Calculated properties

a-InGaO (In:Ga = 1:5), O atom (bonded to 1 In and 2 Ga; 3.67 Å from the defect) at an O vacancy holding one H (charge +1; as H on metal; the missing O was bonded to 1 In and 2 Ga; nearest metals Ga at 1.6 Å, In at 2.3 Å, Ga at 2.7 Å, Ga at 2.9 Å and Ga at 3.2 Å) by r²SCAN (remark: such values missed their lab check; a learned potential made the glass; includes a lasting rearrangement of the glass) → NQCC C_Q for ¹⁷O 6.68 MHz, quadrupolar asymmetry 0.46
niobium disilicide [No. 180], Pᵢ migration, on the way P takes a site of Si and pushes that atom out, in the fastest direction, along [001] by r²SCAN+rVV10 + harmonic transition-state theory on rescaled r²SCAN geometries and vibrations (remark: not checked against measurements; one saddle of the network is mostly a move of host atoms, with an assumed prefactor; most of the impurity would be trapped at vacancies, so a measured diffusivity would be lower) → log₁₀[D(100 °C)/(m² s⁻¹)] -17.1, log₁₀[D(400 °C)/(m² s⁻¹)] -12.5, log₁₀[D(800 °C)/(m² s⁻¹)] -10.3, effective activation energy of diffusivity, −kB d(ln D)/d(1/T), at 400 °C 0.78 eV, log10 D0 (D0 in m²/s, T = 400 °C) -6.6
hydroxylated (101) surface of α-cristobalite SiO₂ with 4.9 single silanol groups nm⁻², etch step (*CH2)SiF2(CH3) + HF(g) + H2O(g) → *CH3 + H2O(g) + SiF3(CH3)(g) (HF breaking the last Si-C back bond, with H2O as the proton's relay), 1.63 nm² cell by RPBE//r²SCAN+rVV10 (remark: not checked against measurements) → pre-reaction coadsorption energy of both molecules, negative when bound -0.70 eV, energy change of reaction, separated reactants to products after desorption -1.48 eV, energy of reaction from the isolated reactants to the adsorbed products, without desorption -1.61 eV, combined desorption energy of the two gas-phase products 0.13 eV
one Re atom on a free-standing trigonal-prismatic (1H) MoSe₂ monolayer missing one Se atom from its upper face by RPBE on r²SCAN+rVV10 geometries (remark: the same calculation in r2SCAN+rVV10 missed its lab check; the top is a crossing of two electronic states) → ETS − E_free atom for penetration through the sheet -0.49 eV, energy change from an adatom on the pristine sheet to the transition state for crossing the sheet 0.08 eV